Simulation summary

Calculations on the (11-20) surface of Fe2CoNi (space group R3m) (7.4 Å film) with r2SCAN yield a highest spin moment of any atom of 3.202 μB.
Calculations on a (10-10)-oriented C3NbTi2 surface (space group #164) (8.0 Å thick film) with r2SCAN+SOC yield a calculated Eg of 0.00 eV.
With r2SCAN, we obtain for an In atom occupying a Sn lattice site in Fe2O6ScSn (space group #146) (1 in every 4 substituted) (remark: doubtful) a density of states within about 0.4 eV of the Fermi energy of 0.367 states/eV per atom and a total spin moment ms of the cell of 0.686 μB.
With BLYP, we obtain for Al2Ca3Si2 (space group #71) a calculated Eg of 0.00 eV.